SevenNet-0 (machine-learned potential) run on (001) layered perovskite RuSr2O4 surface [I4/mmm, no. 139], 6.3 Å film finished: surface energy = 0.61 J/m2
r2SCAN+D3(BJ)-ATM run on rock salt ZrC [Fm-3m, no. 225], Ca atom occupying a Zr lattice site (CaZr), 1 in 16 finished: density of states within about 0.4 eV of the Fermi level = 0.235 states/eV per atom
rev-vdW-DF2 run on (11-20) Hg2La surface [P6/mmm, no. 191], 7.5 Å film finished: work function = 3.98 eV
HSE06 run on Ag6Ca5Sr [P2/m, no. 10], neutral vacant Ag site (VAg) (next to 6 Ag, 6 Ca and 2 Sr), 24-atom cell finished: density of states within about 0.4 eV of the Fermi level = 0.592 states/eV per atom
HSE06 run on In6NAs5 [Cm, no. 8], neutral vacant As site (VAs) (site 2 of 3), 36-atom cell, from the pure elements (remark: doubtful: it includes the strain energy of another functional's geometry) finished: formation energy = 2.30 eV
PBEsol run on InAl3Ru4La2B2 [I4mm, no. 107] finished: calculated band gap = 0.00 eV
MACE-MPA-0 (machine-learned potential) run on AlAg6 [R-3, no. 148] finished: bulk modulus = 82 GPa
r2SCAN run on CuIr, (110) slab, about 8 Å thick ({110} on the underlying tetragonal axes), with Ni for the outermost Cu finished: magnetic moment = 0.41 μB/atom
SCAN run on Ga3AlY4O12 [P-1, no. 2] (remark: doubtful: it includes the strain energy of another functional's geometry) finished: energy of mixing from YGaO3 and YAlO3 in the Pnma structure = 4.786 meV/atom
PBEsol run on (001) Zr2Ge surface [P4/nmm, no. 129], 7.7 Å film finished: surface energy = 1.94 J/m2
r2SCAN+D3(BJ) run on TiSnSSe3 [Pm], sheet, 1 layer finished: cleavage energy = 0.33 J/m2
LDA run on NaK2P [P6_3mc, no. 186] (remark: doubtful: it includes the strain energy of another functional's geometry) finished: energy of mixing from Na3P and K3P in the P63/mmc structure = 43.41 meV/atom
r2SCAN run on Nb4Ti3Ta2 [Fmmm, no. 69] finished: density = 9.140 g/cm³, mean distance to the nearest neighbour = 2.804 Å, lattice constant a = 4.689 Å, lattice constant b = 9.667 Å, lattice constant c = 14.06 Å, mean distance from Ta to its 8 nearest neighbours = 2.842 Å
r2SCAN run on Ga3InP3As [Amm2, no. 38], Sn atom occupying a Ga lattice site (SnGa) (next to 1 As and 3 P), 1 in 12 finished: calculated widest gap near the Fermi level = 1.070 eV, calculated gap between filled and empty levels = 0.000 eV
PBEsol run on Al2MgGeO6 [C2/c, no. 15], Au atom occupying a Mg lattice site (AuMg), 1 in 4 finished: net spin moment of the cell = 1 μB, largest spin moment on one atom = 0.424 μB
HSE06 run on Y4AsSe3 [Pm-3m], La substituting for Y (next to 2 As and 4 Se), 1 in 16 finished: density of states within about 0.4 eV of the Fermi level = 0.399 states/eV per atom
HSE03 run on Ti2Ba2O5 [P4/mmm, no. 123], neutral Ba on the Ti site (BaTi), 36-atom cell finished: density of states within about 0.4 eV of the Fermi level = 0.262 states/eV per atom
r2SCAN run on CuCoRhIr [P3m1, no. 156] finished: bulk modulus = 243 GPa
r2SCAN run on (010) double perovskite NiMnIn2O6 surface, 8.0 Å film finished: ionization potential = 6.16 eV
HSE06 run on La2Mg5Ca [I4/mmm, no. 139] finished: density of states within about 0.2 eV of the Fermi level = 0.590 states/eV per atom
PBEsol run on NiPd3Co3 [R3m, no. 160] finished: volume = 12.4 Å³/atom
r2SCAN run on (11-20) AlTa2Zr3C2 surface [P3m1, no. 156], 7.9 Å film finished: work function = 3.23 eV
N12 run on (10-10) Ga3FeLa3Ge2 surface [P-62m, no. 189], 18.5 Å film finished: density of states within about 0.2 eV of the Fermi level = 0.498 states/eV per atom
r2SCAN+SOC run on Ni7Nb [P-6m2, no. 187], neutral vacant Ni site (VNi) (site 1 of 3), 24-atom cell, Nb-rich (remark: doubtful: it includes the strain energy of another functional's geometry) finished: formation energy = 1.64 eV